Simulation summary

amorphous Ga-Zn mixed oxide with a molar Ga-to-Zn ratio of 2:1, Ga atom (bonded to 4 O; 3.15 Å from the defect) at an O vacancy (charge 0; the missing O was bonded to 2 Ga and 1 Zn; nearest metals Ga at 1.4 Å, Ga at 1.7 Å, Zn at 2.3 Å, Ga at 3.1 Å and Ga at 3.1 Å) by HSE06 on r²SCAN geometries (remark: such values missed their lab check; a learned potential made the glass) => ⁷¹Ga quadrupolar coupling constant C_Q 13.4 MHz
inward migration of atomic oxygen at the (10-10) surface of ruthenium, weakest-bound O_ads of 3 per cell (4.3 atoms nm⁻²), starting in the first 2.15 Å below the surface and ending 2.15–4.3 Å below it, both at minimum-energy sites, coadsorbates staying on the surface by r²SCAN+rVV10 on rescaled rev-vdW-DF2 geometries (remark: not checked against measurements; not the effective barrier, as the route passes a lower minimum that would trap the atom) => energy of the saddle point relative to the starting site, without zero-point energy 2.07 eV
V_O in a-In-Sn-O (In:Sn = 1:1), EF at the CBM, referenced to ½O2 by DD-PBE0 (remark: a learned potential made the glass; not checked against measurements) => standard deviation of the formation energy over sites, charge state +2 0.70 eV
a-In–Ga–Zn–O with cation ratio In:Ga:Zn = 2:1:1, O atom (bonded to 3 In; 3.82 Å from the defect) at an O vacancy (charge 0; the missing O was bonded to 1 In and 2 Ga; nearest metals In at 1.6 Å, Ga at 1.7 Å, Ga at 2.2 Å, Zn at 3.4 Å and Zn at 3.5 Å) by DFT (r2SCAN) (remark: not checked against measurements; a learned potential made the glass; with the core hole its sign may differ) => initial-state O 1s core-level binding energy shift relative to the O average in the defect-free film -0.08 eV, initial-state O 1s core-level shift (CLS) from the same atom's binding energy in the pristine structure 0.00 eV
trimethylsilylated α-cristobalite SiO2(101) (2.4 OSiMe3/nm², 2.4 OH/nm²), C atom (in a molecule with no bond to the surface; bonded to 3 H and C) of intact adsorbed BuNH2, surface coverage 0.61 nm⁻² by r²SCAN ΔSCF on r²SCAN+rVV10 geometries (remark: its lab check passed, but had no case like this; one of several forms of this termination) => C 1s core ionization energy (relative to the vacuum level of the surface with no adsorbate, calibrated using one experimental peak) 290.06 eV
C substituting for O near the a-HfO2/a-InGaZnO4 interface, in the amorphous InGaZnO4, 1.0 Å away from interface 2 by TASK (remark: one site in one model; shallow levels aren't counted; includes a wider rearrangement of the stack) => stable charge state at the a-InGaZnO4 VBM 6 e, thermodynamically stable charge state for EF at the a-InGaZnO4 CBM 4 e
3C-SiC (space group F-43m), N(C)–C(Si) center, 3C polytype, charge 0, spin 1/2, about C3v symmetry, nucleus: C with 3 C at 1.56 Å, part of the defect and with the most spin by hybrid DFT (HSE06) => carbon-13 contact hyperfine coupling 79.5 MHz, dipolar ¹³C hyperfine coupling constant T (A∥ = a_iso + 2T) 46.4 MHz, spin density integrated over the atom's Voronoi cell 0.440 electrons, site-projected net spin of s character (PAW sphere) 0.020 electrons, l = 1 component of the spin population in the atom's PAW sphere 0.252 electrons
the gas-phase dissociative ionization e⁻ + WCl5(OSiMe3) → WCl5 + OSiMe3⁺ (rearranged) + 2 e⁻ by B2GP-PLYP-D3(BJ)//ωB97X-D3(BJ) (remark: not checked against measurements) => thermochemical threshold at 0 K 9.81 eV